DFT results

| crystal | space group | system | theory | remark | result |
|---|---|---|---|---|---|
| Mo<sub>5</sub>La | P4/mmm | - | PET-OMat-S (machine-learned potential) | - | volume 18.3 Å³/atom |
| ordered Cd<sub>0.25</sub>Zn<sub>0.75</sub>Se<sub>0.75</sub>Te<sub>0.25</sub> | P3m1 | on the lattice of MgZn3Se3Te | DFT-HSE06 | - | theoretical smallest direct gap 1.478 eV |
| Mo<sub>3</sub>Ta<sub>2</sub>Nb | Amm2 | - | PET-OMAD-S (machine-learned potential) | - | shear modulus (Hill average) 61.61 GPa; Young's modulus (Hill average) 168.4 GPa; Poisson's ratio (Hill average) 0.367; longitudinal speed of sound in a polycrystal 4.828 km/s; transverse speed of sound in a polycrystal 2.214 km/s; elastic Debye temperature 292.6 K |
| CdCu<sub>2</sub>GeS<sub>2</sub>Te<sub>2</sub> | Fmm2 | - | PET-MAD-S 1.6 (machine-learned potential) | - | formation energy -0.35 eV/atom |
| SnB<sub>2</sub>TiO<sub>6</sub> | R-3 | - | DFT-r2SCAN | - | volume 11.1 Å³/atom |
| LuIrSi3 | I4mm | - | PBEsol+SOC | - | density of states within about 0.2 eV of the Fermi level 0.260 states/eV per atom |
| Ag3Co3SeS5 | Cm | - | DFT-PBEsol | - | bulk modulus 104 GPa |
| Ba2ZnH6 | P-3m1 | +2.4% biaxial strain in the (0001) plane, other dimensions held | DFT-r2SCAN | - | static dielectric constant 17.3 |
| Sn<sub>2</sub>BaRb<sub>2</sub>Te<sub>4</sub> | C2/m | - | MACE-MPA-0 (machine-learned potential) | - | lowest optical phonon at the zone centre (negative if imaginary) 29.48 cm⁻¹ |
| ZnAgAu<sub>2</sub> | R-3m | - | DFT (LDA) | - | density of states within about 0.2 eV of the Fermi level 0.284 states/eV per atom; mean Fermi velocity 10.87 10⁵ m/s |
| PtYGe<sub>3</sub> | I4mm | - | DFT (LDA) | - | density of states within about 0.2 eV of the Fermi level 0.294 states/eV per atom |
| Hf2SnSb3 | P-4m2 | - | PET-OMAD-S (machine-learned potential) | without LO-TO splitting | highest zone-center phonon 198 cm-1 |
| FeMn<sub>2</sub>CrTi<sub>2</sub> | C2/m | on the lattice of Zr2CrMn2Fe | DFT-r2SCAN | doubtful; without LO-TO splitting | highest zone-center phonon 341 cm-1 |
| monoclinic wolframite NbScO<sub>4</sub> | - | +3% biaxial strain in the (001) plane | r2SCAN+D3(BJ) | - | energy relative to the unstrained cell 18.58 meV/atom; mean in-plane stress, positive in tension 8.251 GPa |
| Tl<sub>3</sub>H<sub>2</sub>Cl | Immm | at 1.5 GPa | DFT-PBEsol | - | volume 19.9 Å³/atom |
| BiLi<sub>12</sub>Sb<sub>3</sub> | Pm-3m | - | DFT-PBEsol | - | electron effective mass 0.32 m_e |
| AuNbTa<sub>3</sub> | Cm | - | DFT-r2SCAN | - | density 15.47 g/cm³; mean distance to the nearest neighbour 2.828 Å; lattice constant a 10.11 Å; lattice constant b 3.484 Å; lattice constant c 7.136 Å; β of the conventional cell 134.7 ° |
| AlWS<sub>4</sub> | Cmmm | - | DFT-HSE06 | - | volume 18.9 Å³/atom |
| Al<sub>4</sub>Ni<sub>2</sub>ScY | Amm2 | - | MACE-MPA-0 (machine-learned potential) | - | shear modulus (Hill average) 57.67 GPa; Young's modulus (Hill average) 141.9 GPa; Poisson's ratio (Hill average) 0.231; longitudinal speed of sound in a polycrystal 6.085 km/s; transverse speed of sound in a polycrystal 3.601 km/s; elastic Debye temperature 464.0 K |
| Cu<sub>2</sub>Ta<sub>3</sub> | I4/mmm | at 4 GPa | DFT-HSE06 | - | lowest optical phonon at the zone centre (negative if imaginary) 100.3 cm⁻¹ |
| ZnAgMg<sub>2</sub>Ba | I4mm | - | DFT-r2SCAN | - | volume 26.3 Å³/atom |
| BaSr2SnC | P4/mmm | - | DFT-r2SCAN | - | volume 31.8 Å³/atom |
| ordered SiSe<sub>0.5</sub>S<sub>1.5</sub> | P2<sub>1</sub> | - | HSE06+D3 | - | volume 25.0 Å³/atom |
| Ti<sub>3</sub>Si | Pm-3n | - | r2SCAN+rVV10 | - | density of states within about 0.2 eV of the Fermi level 1.392 states/eV per atom |